compound; space group; system; functional; remark; result
sapphire (aluminum oxide); -; Ir at the Al position, N↑ − N↓ equivalent to 1 μB at q = +1 and 0 μB at q = 0; DD-r2SCAN; such barriers missed their lab check, and real ones can be far lower; "classical hole capture barrier at charge 0 from the configuration coordinate diagram 1.26 eV; Marcus-theory energy barrier to hole capture, initial charge 0 1.21 eV"
polar orthorhombic hafnia; Pca2_1; Ta at the Hf position, N↑ − N↓ equivalent to 0 μB at q = -3 and 1 μB at q = -4; HISS; such barriers missed their lab check, and real ones can be far lower; "electron capture barrier E_b (classical, CCD, initial charge state q = -3) 0.04 eV; Marcus barrier height for electron trapping at the defect with charge -3 0.05 eV"
beta-Si3N4; P63/m; Nb on Si's site, net spin 0 μB at charge +1 and 1 μB at charge 0; HISS; such barriers missed their lab check, and real ones can be far lower; "classical hole capture barrier at charge 0 from the configuration coordinate diagram 1.53 eV; Marcus-theory energy barrier to hole capture, initial charge 0 1.42 eV"
α-quartz SiO2; P3221; interstitial H next to interstitial O, net spin 1 μB at charge 0 and 0 μB at charge -1, in a metastable form at charge -1; r²SCAN; such barriers missed their lab check, and real ones can be far lower; "electron capture barrier E_b (classical, CCD, initial charge state q = 0) 0.62 eV; Marcus barrier height for electron trapping at the defect with charge 0 0.94 eV; Marcus-theory energy barrier to hole capture, initial charge -1 0.02 eV"
zinc-blende Si0.5Ge0.5; -; Si vacancy, chemically ordered alloy, total spin moment of 1 μ_B in the +1 charge state and 0 μ_B in the 0 charge state; HISS; "the spin is unsure; a lower electronic state was found; the carrier changes its orbital on the way; from an extrapolated curve; such barriers missed their lab check, and real ones can be far lower"; classical hole capture barrier at charge 0 from the configuration coordinate diagram 0.00 eV
wurtzite aluminum nitride; P6_3mc; Y at the Al position adjacent to an Al vacancy, net spin moment: 2 μB for charge +1, 3 μB for charge 0, metastable defect configuration for charge 0; r²SCAN; "the same atoms are lower as another defect; a lower electronic state was found; from an extrapolated curve; such barriers missed their lab check, and real ones can be far lower"; classical hole capture barrier at charge 0 from the configuration coordinate diagram 0.58 eV
4H-SiC; P63mc; S on Si's site, on the quasi-cubic site of Si, net spin 0 μB at charge +2 and 1 μB at charge +1; r²SCAN; "the same atoms are lower as another defect; the carrier changes its orbital on the way; from an extrapolated curve; such barriers missed their lab check, and real ones can be far lower"; "electron capture barrier E_b (classical, CCD, initial charge state q = +2) 0.00 eV; Marcus barrier height for electron trapping at the defect with charge +2 0.00 eV; Marcus-theory energy barrier to hole capture, initial charge +1 0.06 eV"
cubic yttria; -; O vacancy, N↑ − N↓ equivalent to 0 μB at q = +2 and 1 μB at q = +1; DD-r2SCAN; "from an extrapolated curve; such barriers missed their lab check, and real ones can be far lower"; electron capture barrier E_b (classical, CCD, initial charge state q = +2) 1.12 eV